First-principles data

Crystal  Symmetry  Method  Result
MgIn15Sn4  P4/mmm  r2SCAN meta-GGA  mean Mg Bader volume 8.7 Å3; mean In Bader volume 26.7 Å3; mean Sn Bader volume 28.9 Å3
Ba5In6  P-6m2  r2SCAN meta-GGA  mean Ba Bader volume 33.5 Å3; mean In Bader volume 40.1 Å3
In6Se7  P21/m  r²SCAN+rVV10  mean In Bader volume 20.2 Å3; mean Se Bader volume 30.5 Å3
Ba₂MgCuZn₂  Ibam  r2SCAN meta-GGA  mean Ba Bader volume 34.8 Å3; mean Mg Bader volume 12.0 Å3; mean Cu Bader volume 19.5 Å3; mean Zn Bader volume 35.9 Å3
Ba3Sc2Cr2As2O5  I4/mmm  r2SCAN meta-GGA  mean Ba Bader volume 23.8 Å3; mean Sc Bader volume 9.1 Å3; mean Cr Bader volume 14.3 Å3; mean As Bader volume 30.4 Å3; mean O Bader volume 14.5 Å3
C₂H₂O₄·2H₂O  P2₁/c  r²SCAN+rVV10  mean C Bader volume 4.3 Å3; mean H Bader volume 1.5 Å3; mean O Bader volume 16.1 Å3
(Cl₃)(AsF₆)  P2₁/c  r²SCAN+rVV10  mean As Bader volume 5.0 Å3; mean Cl Bader volume 24.0 Å3; mean F Bader volume 15.1 Å3
Pd₂CuIn  I4/mmm  r2SCAN meta-GGA  mean Pd Bader volume 17.0 Å3; mean Cu Bader volume 12.2 Å3; mean In Bader volume 14.8 Å3
Ta₄S₉Br₈  I4mm  r²SCAN+rVV10  mean Ta Bader volume 11.9 Å3; mean S Bader volume 24.7 Å3; mean Br Bader volume 36.8 Å3
V₁₁Pt  Immm  r2SCAN meta-GGA  mean V Bader volume 12.5 Å3; mean Pt Bader volume 22.4 Å3
Y₂ZnGa  P4/mmm  r2SCAN meta-GGA  mean Y Bader volume 17.4 Å3; mean Zn Bader volume 26.4 Å3; mean Ga Bader volume 29.4 Å3
Mg₃MnRh₄  Pmmm  r2SCAN meta-GGA  mean Mg Bader volume 5.1 Å3; mean Mn Bader volume 10.9 Å3; mean Rh Bader volume 22.4 Å3